Calculations on Lu4Se3S3 (Pmc21, orthorhombic) with DFT (PBEsol) yield a harmonic average of the effective mass of holes over crystal directions of 0.895 m_0, a Hill shear modulus of 37.82 GPa, a modulus of elasticity (Hill average) of 97.19 GPa, a polycrystalline Poisson's ratio ν (Hill average) of 0.285 and a longitudinal sound velocity v_l (polycrystalline) of 3.940 km/s.
Calculations on Ga4N2PSb (Cm, monoclinic) with N12 yield a near-Fermi-level density of states (DOS, window half-width ≈ 0.2 eV) of 0.251 states/eV per atom.